Calculated properties

At the r²SCAN level, an In atom (neighbours O at 2.00, 2.04, 2.10 and 2.14 Å; nearest metal Ga at 3.25 Å; 2.12 Å from the defect) at an O vacancy (charge +2; the missing O was bonded to 3 In and 1 Ga; nearest metals In at 2.1 Å, In at 2.2 Å, In at 2.6 Å, Ga at 2.6 Å and In at 3.6 Å) in In-Ga-O in the amorphous phase (In:Ga at. ratio 3:1) (remark: such values missed their lab check, which had only other elements; a learned potential made the glass) shows a C_Q (e²qQ/h) of ¹¹⁵In of -311 MHz and an electric-field-gradient (EFG) asymmetry η of 0.49. According to HSE06 on r2SCAN geometries, an In atom (bonded to 6 O; 3.66 Å from the defect) at an O vacancy (charge 0; the missing O was bonded to 2 In and 1 Ga; nearest metals In at 1.4 Å, Ga at 1.8 Å, In at 2.9 Å, In at 3.3 Å and Zn at 3.5 Å) in amorphous indium gallium zinc oxide with an atomic ratio of In:Ga:Zn = 3:1:1 (remark: such values missed their lab check, which had only other elements; a learned potential made the glass; includes a lasting rearrangement of the glass) has a C_Q (e²qQ/h) of ¹¹⁵In of -169 MHz. At the LAK on r2SCAN geometries level, an In atom (bonded to 6 O; 3.64 Å from the defect) at an O vacancy holding one H (charge +1; as H on metal; the missing O was bonded to 1 In, 1 Ga and 1 Zn; nearest metals Ga at 1.8 Å, In at 2.1 Å, Zn at 2.3 Å, Ga at 3.1 Å and In at 3.7 Å) in amorphous In-Ga-Zn oxide (In:Ga:Zn = 3:2:1) (remark: such values missed their lab check, which had only other elements; a learned potential made the glass) shows a C_Q (e²qQ/h) of ¹¹⁵In of -89 MHz. According to r²SCAN, an In atom (bonded to 5 O; to 4 O without the defect; 3.59 Å from the defect) at an O vacancy with one H 3.0 Å away (charge -1; as H on metal; the missing O was bonded to 1 Ga and 2 Zn; the metals nearest to the vacant site are Ga at 1.6 Å, Zn at 1.7 Å, Zn at 2.0 Å, Zn at 3.0 Å and Zn at 3.2 Å) in amorphous indium gallium zinc oxide with an atomic ratio of In:Ga:Zn = 5:1:3 (remark: such values missed their lab check, which had only other elements; a learned potential made the glass; it may ionize in a larger cell; metals trap two of the electrons, and in HSE06 such forms are almost never as stable as charge +1; the sign means little, as η is near 1) has a C_Q (e²qQ/h) of ¹¹⁵In of 271 MHz and an electric-field-gradient (EFG) asymmetry η of 0.92.